{"formula": "NiRh2", "sg": "P4/nmm", "xc": "DFT (r2SCAN)", "hyperbolic bandwidth [eV]": 0.00, "avg. Im ε_inter for λ from 800 to 2500 nm": 84}
{"formula": "hexagonal NiTe", "xc": "DFT (r2SCAN)", "hyperbolic bandwidth [eV]": 0.00, "avg. Im ε_inter for λ from 800 to 2500 nm": 48}
{"formula": "LaPdGe", "sg": "P-6m2", "xc": "DFT (r2SCAN)", "hyperbolic bandwidth [eV]": 0.00, "avg. Im ε_inter for λ from 800 to 2500 nm": 20}
{"formula": "Ti8Zn", "sg": "I4/mmm", "xc": "DFT (r2SCAN)", "hyperbolic bandwidth [eV]": 0.00, "avg. Im ε_inter for λ from 800 to 2500 nm": 49}
{"formula": "BaPtAl", "sg": "Pnma", "xc": "DFT (r2SCAN)", "hyperbolic bandwidth [eV]": 0.00, "avg. Im ε_inter for λ from 800 to 2500 nm": 36}
{"formula": "ScZrCu", "sg": "Fmmm", "xc": "DFT (r2SCAN)", "hyperbolic bandwidth [eV]": 0.00, "avg. Im ε_inter for λ from 800 to 2500 nm": 59}
{"formula": "Fe2Si", "sg": "Cmcm", "xc": "DFT (r2SCAN)", "hyperbolic bandwidth [eV]": 0.00, "avg. Im ε_inter for λ from 800 to 2500 nm": 28}
{"formula": "Mg4Rh3Zn", "sg": "I4/mmm", "xc": "DFT (r2SCAN)", "hyperbolic bandwidth [eV]": 0.00, "avg. Im ε_inter for λ from 800 to 2500 nm": 43}
{"formula": "SrNi2In5", "sg": "Immm", "xc": "DFT (r2SCAN)", "hyperbolic bandwidth [eV]": 0.00, "avg. Im ε_inter for λ from 800 to 2500 nm": 40}
{"formula": "SrCu3In3", "sg": "Pmmn", "xc": "DFT (r2SCAN)", "hyperbolic bandwidth [eV]": 0.00, "avg. Im ε_inter for λ from 800 to 2500 nm": 56}
{"formula": "Sc3PdPt2", "sg": "P4/mmm", "xc": "DFT (r2SCAN)", "hyperbolic bandwidth [eV]": 0.00, "avg. Im ε_inter for λ from 800 to 2500 nm": 9.2}
{"formula": "Pd3AuTe8", "sg": "C2/m", "xc": "r²SCAN+rVV10", "hyperbolic bandwidth [eV]": 0.00, "avg. Im ε_inter for λ from 800 to 2500 nm": 59}
{"formula": "Ni3IrTe8", "sg": "C2/m", "xc": "r²SCAN+rVV10", "hyperbolic bandwidth [eV]": 0.00, "avg. Im ε_inter for λ from 800 to 2500 nm": 40}
{"formula": "Sc4CuAg3", "sg": "P4/mmm", "xc": "DFT (r2SCAN)", "hyperbolic bandwidth [eV]": 0.00, "avg. Im ε_inter for λ from 800 to 2500 nm": 18}
{"formula": "Ca2Ag3InAl4", "sg": "P-4m2", "xc": "DFT (r2SCAN)", "hyperbolic bandwidth [eV]": 0.00, "avg. Im ε_inter for λ from 800 to 2500 nm": 26}
{"formula": "Sc6RhCu5", "sg": "Cmmm", "xc": "DFT (r2SCAN)", "hyperbolic bandwidth [eV]": 0.00, "avg. Im ε_inter for λ from 800 to 2500 nm": 22}
{"formula": "SrPd3Ag2", "sg": "P6/mmm", "xc": "DFT (r2SCAN)", "hyperbolic bandwidth [eV]": 0.00, "avg. Im ε_inter for λ from 800 to 2500 nm": 22}
{"formula": "Sr2Cu3Al6", "sg": "P-62m", "xc": "DFT (r2SCAN)", "hyperbolic bandwidth [eV]": 0.00, "avg. Im ε_inter for λ from 800 to 2500 nm": 53}
{"formula": "Ca3Ag2Sn", "sg": "P4/mmm", "xc": "DFT (r2SCAN)", "hyperbolic bandwidth [eV]": 0.00, "avg. Im ε_inter for λ from 800 to 2500 nm": 17}
{"formula": "BaMgRuP", "sg": "P4/nmm", "xc": "r²SCAN+rVV10", "hyperbolic bandwidth [eV]": 0.00, "avg. Im ε_inter for λ from 800 to 2500 nm": 21}
{"formula": "LaPtTl", "sg": "P-62m", "xc": "DFT (r2SCAN)", "hyperbolic bandwidth [eV]": 0.00, "avg. Im ε_inter for λ from 800 to 2500 nm": 31}
{"formula": "YScAu4Al2", "sg": "R-3m", "xc": "DFT (r2SCAN)", "hyperbolic bandwidth [eV]": 0.00, "avg. Im ε_inter for λ from 800 to 2500 nm": 32}
{"formula": "Ba2CuAu6In", "sg": "C2/m", "xc": "DFT (r2SCAN)", "hyperbolic bandwidth [eV]": 0.00, "avg. Im ε_inter for λ from 800 to 2500 nm": 31}
{"formula": "Pd2AuBi2", "sg": "P4/mbm", "xc": "DFT (r2SCAN)", "hyperbolic bandwidth [eV]": 0.00, "avg. Im ε_inter for λ from 800 to 2500 nm": 51}